We ran LDA on V3S3SeTe2 in Cm and found that its average DOS within approximately ±0.2 eV of the Fermi level is 1.044 states/eV per atom and its maximum local spin moment is 0.000 Bohr magnetons. When Pd2W in Immm is calculated with r2SCAN+rVV10, the average DOS within approximately ±0.2 eV of the Fermi level is 0.540 states/eV per atom and the mean magnitude of the group velocity on the Fermi surface is 5.229 10⁵ m/s.